First-principles data

orthorhombic AuPtPd (space group #63) | DFT (r2SCAN) | centre of the filled Au d states: -4.03 eV